Computed values

formula, case, theory, remark, "core-level Ge 3d5/2 binding energy (from the vacuum level of the adsorbate-free surface, calibrated to one measured line) [eV]", core-level Ge 3d5/2 binding-energy shift (relative to the substrate's own line) [eV], initial-state part of the Ge 3d5/2 shift (relative to the substrate's own line) [eV], final-state (screening) part of the Ge 3d5/2 shift (relative to the substrate's own line) [eV]
bare Ge(100) slab with p(2×2) dimer buckling, "surface Ge atom (bonded to 3 Ge, and to C of the adsorbate; 0.5 Å below the adsorbate-free surface's top heavy atom) beside the adsorbed product of the step MgCp2 → Mg(C5H5)* + C5H5*, adsorbate coverage of 0.78 per nm²", r2SCAN ΔSCF on r2SCAN+rVV10 geometries, "its lab check passed, but had no case like this; a 3p hole stands in for the 3d one; the product may have lower forms", 34.16, 0.36, 0.33, 0.03